Simulation summary

Compound & Symmetry & Functional & Result \\
\hline
BaDyFe4O7 & P1 & r²SCAN+U shifted to the HSE06 gap & refractive index at long wavelengths 2.07; electronic permittivity 4.29; refractive index at 589 nm 2.27; birefringence at long wavelengths 0.087; birefringence at 589 nm 0.366; onset of direct absorption at 1 per μm 2.23 eV \\
tetragonal Ag$_{2}$MnS$_{4}$Sn & I$\bar{4}$ & r²SCAN shifted to the HSE06 gap & refractive index at long wavelengths 2.50; electronic permittivity 6.25; refractive index at 589 nm 2.82; birefringence at long wavelengths 0.016; birefringence at 589 nm 0.045; onset of direct absorption at 1 per μm 1.83 eV \\
orthorhombic InNaOSe & Pmc2$_{1}$ & r²SCAN shifted to the HSE06 gap & refractive index at long wavelengths 2.03; electronic permittivity 4.11; refractive index at 589 nm 2.14; birefringence at long wavelengths 0.187; birefringence at 589 nm 0.231; Abbe number 10 \\
triclinic FeLi$_{3}$Ni$_{4}$O$_{8}$ & P$\bar{1}$ & r²SCAN+U shifted to the HSE06 gap & refractive index at long wavelengths 2.33; electronic permittivity 5.42; refractive index at 589 nm 2.67; birefringence at long wavelengths 0.211; birefringence at 589 nm 0.273; onset of direct absorption at 1 per μm 2.24 eV \\
rhombohedral B$_{2}$BiFeO$_{6}$ & R$\bar{3}$ & r²SCAN+U shifted to the HSE06 gap & refractive index at long wavelengths 2.09; electronic permittivity 4.36; refractive index at 589 nm 2.17; birefringence at long wavelengths 0.072; birefringence at 589 nm 0.074; Abbe number 16 \\
monoclinic BrI$_{2}$NaSr & P2$_{1}$/m & r²SCAN+rVV10 shifted to the HSE06 gap & refractive index at long wavelengths 1.81; electronic permittivity 3.26; refractive index at 589 nm 1.85; birefringence at long wavelengths 0.022; birefringence at 589 nm 0.024; Abbe number 27 \\
hexagonal CdCs$_{5}$F$_{15}$Ni$_{4}$ & P6$_{3}$/mmc & r²SCAN+U shifted to the HSE06 gap & refractive index at long wavelengths 1.56; electronic permittivity 2.43; refractive index at 589 nm 1.57; birefringence at long wavelengths 0.009; birefringence at 589 nm 0.010; Abbe number 72 \\
rhombohedral Er$_{3}$Na$_{3}$Te$_{8}$Th & R$\bar{3}$m & r²SCAN+rVV10 shifted to the HSE06 gap & refractive index at long wavelengths 2.67; electronic permittivity 7.14; refractive index at 589 nm 3.09; birefringence at long wavelengths 0.222; birefringence at 589 nm 0.426; onset of direct absorption at 1 per μm 2.44 eV \\
monoclinic BaN$_{6}$Np$_{2}$Sr$_{3}$ & C2/m & r²SCAN shifted to the HSE06 gap & refractive index at long wavelengths 2.57; electronic permittivity 6.60; refractive index at 589 nm 2.87; birefringence at long wavelengths 0.418; birefringence at 589 nm 0.425; onset of direct absorption at 1 per μm 1.62 eV \\
monoclinic C$_{10}$H$_{8}$N$_{2}$O$_{4}$ & C2/c & r²SCAN+rVV10 shifted to the HSE06 gap & refractive index at long wavelengths 1.82; electronic permittivity 3.30; refractive index at 589 nm 1.88; birefringence at long wavelengths 0.367; birefringence at 589 nm 0.453; Abbe number 16 \\
monoclinic BiCo$_{3}$O$_{8}$ & C2/m & r²SCAN+U shifted to the HSE06 gap & refractive index at long wavelengths 2.65; electronic permittivity 7.00; refractive index at 589 nm 2.99; birefringence at long wavelengths 0.069; birefringence at 589 nm 0.055; onset of direct absorption at 1 per μm 2.47 eV \\
LiCuGeS3 & P21/m & r²SCAN+rVV10 shifted to the HSE06 gap & refractive index at long wavelengths 2.50; electronic permittivity 6.27; refractive index at 589 nm 2.71; birefringence at long wavelengths 0.233; birefringence at 589 nm 0.423; onset of direct absorption at 1 per μm 1.13 eV \\
triclinic Br$_{6}$CsCuSc & P1 & r²SCAN+rVV10 shifted to the HSE06 gap & refractive index at long wavelengths 2.00; electronic permittivity 4.00; refractive index at 589 nm 2.52; birefringence at long wavelengths 0.164; birefringence at 589 nm 0.662; onset of direct absorption at 1 per μm 2.06 eV \\
monoclinic As$_{2}$InLiO$_{7}$ & C2 & r²SCAN shifted to the HSE06 gap & refractive index at long wavelengths 1.75; electronic permittivity 3.05; refractive index at 589 nm 1.77; birefringence at long wavelengths 0.028; birefringence at 589 nm 0.028; Abbe number 46 \\
C18H26N6O10 & P-1 & r²SCAN+rVV10 shifted to the HSE06 gap & refractive index at long wavelengths 1.68; electronic permittivity 2.83; refractive index at 589 nm 1.71; birefringence at long wavelengths 0.265; birefringence at 589 nm 0.292; Abbe number 36 \\
triclinic CsF$_{6}$FeSb & P1 & r²SCAN+U shifted to the HSE06 gap & refractive index at long wavelengths 1.57; electronic permittivity 2.46; refractive index at 589 nm 1.59; birefringence at long wavelengths 0.062; birefringence at 589 nm 0.068; Abbe number 38 \\
C13H9NO2 & P21 & r²SCAN+rVV10 shifted to the HSE06 gap & refractive index at long wavelengths 1.95; electronic permittivity 3.81; refractive index at 589 nm 2.09; birefringence at long wavelengths 0.355; birefringence at 589 nm 0.485; Abbe number 7.5 \\
Sc2BrCl3 & C2/m & r²SCAN+rVV10 shifted to the HSE06 gap & refractive index at long wavelengths 2.79; electronic permittivity 7.80; refractive index at 589 nm 1.46; birefringence at long wavelengths 1.438; birefringence at 589 nm 0.915; onset of direct absorption at 1 per μm 0.89 eV \\
orthorhombic B$_{2}$Li$_{2}$S$_{5}$ & Cmcm & r²SCAN shifted to the HSE06 gap & refractive index at long wavelengths 2.05; electronic permittivity 4.19; refractive index at 589 nm 2.13; birefringence at long wavelengths 0.428; birefringence at 589 nm 0.479; Abbe number 18 \\
PbNiO3 & R3c & r²SCAN+U shifted to the HSE06 gap & refractive index at long wavelengths 2.52; electronic permittivity 6.33; refractive index at 589 nm 2.82; birefringence at long wavelengths 0.149; birefringence at 589 nm 0.241; onset of direct absorption at 1 per μm 1.34 eV \\
Na4SeO5 & P-1 & r²SCAN shifted to the HSE06 gap & refractive index at long wavelengths 1.67; electronic permittivity 2.79; refractive index at 589 nm 1.70; birefringence at long wavelengths 0.054; birefringence at 589 nm 0.061; Abbe number 34 \\
Cs2SeS2 & Cmc21 & r²SCAN+rVV10 shifted to the HSE06 gap & refractive index at long wavelengths 2.07; electronic permittivity 4.29; refractive index at 589 nm 2.24; birefringence at long wavelengths 0.339; birefringence at 589 nm 0.453; onset of direct absorption at 1 per μm 2.23 eV \\
Fr4RhO4 & C2/m & r²SCAN+rVV10 shifted to the HSE06 gap & refractive index at long wavelengths 2.08; electronic permittivity 4.34; refractive index at 589 nm 2.23; birefringence at long wavelengths 0.286; birefringence at 589 nm 0.403; onset of direct absorption at 1 per μm 2.49 eV \\
LiFeP3O9 & P212121 & r²SCAN+U shifted to the HSE06 gap & refractive index at long wavelengths 1.64; electronic permittivity 2.69; refractive index at 589 nm 1.65; birefringence at long wavelengths 0.004; birefringence at 589 nm 0.004; Abbe number 71 \\